one Ni atom on a free-standing 1H-WS2 sheet with an O impurity on one S site of the upper surface, where it lands from below / r²SCAN+rVV10 / q_Bader(Ni): 0.38 e / Ni magnetic moment (Hirshfeld): 0.00 μB / total magnetisation: 0 μB / r_min(Ni–S): 2.10 angstrom / r_min(Ni–W): 2.52 angstrom
Ni atom inserted into amorphous Si3N4, charge -1, mean over cells' lowest sites / DFT (r2SCAN) (remark: a learned potential made the glass; the guest binds to a flaw of the glass in some cells; charge or spin leaves the guest in some cells) / q_Bader(Ni): 0.11 e / total magnetisation: 1 μB
MoSi2 (I4/mmm), Ni migration by the vacancy mechanism, on Mo's site, paired with a vacancy of Mo / DFT (r2SCAN) / Bader charge on Ni in the most stable configuration: -0.22 e / m_Ni, lowest-energy state: 0.0 μB / relaxation volume in the lowest-energy state: -5.3 Å3 / d_min(Ni-Si) in the lowest-energy configuration: 2.42 angstrom / d_min(Ni-Mo) in the lowest-energy configuration: 3.05 angstrom
clean (010) face of orthorhombic NiSi (Pnma, shortest axis b), surface Ni atom (bonded to H and 4 Si, and to Si of the adsorbate; 0.2 Å above the adsorbate-free surface's top heavy atom) beside intact adsorbed SiH3, coverage 0.89 per nm² / r²SCAN on r²SCAN+rVV10 geometries (remark: the thin slab distorts; the surface is metastable, as it has a lower form; at best metastable, as a reacted form is lower) / atoms-in-molecules (AIM) charge on Ni in the ground state: -0.39 e / final-state Bader charge of Ni, including the core-hole charge: -0.01 e
titanium monocarbide (TiC) (Fm-3m), substitutional nickel on the titanium site (Ni_Ti) / DFT (r2SCAN) / Ni Bader charge: 0.79 e / Ni magnetic moment: 0.0 μB / trace of the relaxation volume tensor: -3.0 Å3 / shortest nickel-carbon distance: 2.13 angstrom
clean NiAl(110), surface Ni atom (bonded to 6 Al and 4 Ni, and to 2 C of the adsorbate; level with the adsorbate-free surface's top heavy atom) beside intact adsorbed hexafluoroacetylacetone (enol), coverage 1.08 per nm² / r²SCAN on r²SCAN+rVV10 geometries / atoms-in-molecules (AIM) charge on Ni in the ground state: -1.13 e / final-state Bader charge of Ni, including the core-hole charge: -0.54 e
one nickel adatom on free-standing graphene bearing a Stone-Wales defect, where it lands / r²SCAN+rVV10 / q_Bader(Ni): 0.48 e / Ni magnetic moment (Hirshfeld): 0.00 μB / total magnetisation: 0 μB / r_min(Ni–C): 1.89 angstrom
Ni/1H-WSe2 free-standing monolayer with two adjacent top-face Se monovacancies (one Ni atom), where it lands from above / r²SCAN+rVV10 / q_Bader(Ni): -0.13 e / Ni magnetic moment (Hirshfeld): 0.00 μB / total magnetisation: 0 μB / r_min(Ni–W): 2.43 angstrom
added Ni atom in a-SiN:H (H content 20 at.%), charge 0, mean over cells / DFT (r2SCAN) (remark: the glass is a bond-switching model) / Bader charge of Ni at the migration saddle point: 0.06 e / total magnetic moment at the transition state of migration: 0 μB / minimum Ni–neighbour separation at the saddle point of the migration path: 1.70 angstrom / strain energy of the glass at the transition state of migration: 1.22 eV
one Ni atom on a free-standing pristine MoSe2 monolayer with the trigonal prismatic 1H structure, where it lands / r²SCAN+rVV10 / q_Bader(Ni): 0.25 e / Ni magnetic moment (Hirshfeld): 0.00 μB / total magnetisation: 0 μB / r_min(Ni–Se): 2.21 angstrom / r_min(Ni–Mo): 2.58 angstrom
tantalum disilicide (TaSi2) (P6_222), Ni substituting for Ta at the (0001) stacking fault, with a shift of 1/6[2-1-10] / DFT (r2SCAN) / Bader charge of Ni at the site nearest the fault plane: -0.29 e / shortest interatomic distance from Ni at the site adjacent to the fault plane (closest site): 2.297 angstrom / Bader charge of Ni far from the fault: -0.16 e / nearest-neighbor distance of Ni far from the fault: 2.422 angstrom / relaxation volume Ω_rel in the bulk-like region distant from the fault: -3.7 Å3
one Ni atom on free-standing monolayer 1H-MoS2 with one S vacancy in the upper face, at 2% biaxial tension, where it lands from below / r²SCAN+rVV10 / q_Bader(Ni): 0.43 e / Ni magnetic moment (Hirshfeld): 0.00 μB / total magnetisation: 0 μB / r_min(Ni–S): 2.10 angstrom / r_min(Ni–Mo): 2.48 angstrom